Computed values

According to B3LYP-D4/C-PCM, the second intermediate in the aqueous cleavage of the Ge-Sn bond of Ge(OH)3-SnH3 (a cluster model of GeSn) by F⁻ (3 further explicit waters, etchant at 1 mol/L, associative path; at this point: with the bond broken and a new group on the center) has a Ge–Sn distance to the leaving group of 4.187 Å, an interatomic distance between Ge and F in the new bond of 1.762 Å and a ∠(new bond, bond to LG) of 159 °.
According to B3LYP-D4/C-PCM, the third transition state for cleavage of the Ge–Sn bond in the GeSn cluster model GeF3-SnH3 by OH⁻ in aqueous solution (3 further explicit waters, etchant at 1 mol/L, associative path; at this point: H transfer) has a Ge–Sn distance to the leaving group of 4.886 Å and a magnitude of the imaginary wavenumber of 346 cm⁻¹.
According to B3LYP-D4/C-PCM, the 3rd TS of Ge-Sn scission in GeSn wet etching (etchant HF, water solvent, cluster model GeF3-SnH3) (3 further explicit waters, etchant at 1 mol/L, associative path; at this point: Ge-Sn breaks) has a Ge–Sn distance to the leaving group of 3.820 Å and a magnitude of the imaginary wavenumber of 59 cm⁻¹.
According to B3LYP-D4/C-PCM, the second transition state in the aqueous oxidation of the Ge-Sn bond of GeF3-SnH3 (a cluster model of GeSn) by H2O2 (3 further explicit waters, etchant at 1 mol/L, multistep oxidation; at this point: Ge-O forms and Sn-O breaks) has a Ge–Sn distance to the leaving group of 2.666 Å, a magnitude of the imaginary wavenumber of 50 cm⁻¹, a length of the forming Ge–O bond of 2.675 Å and a ∠(forming bond, bond to LG) of 76 °.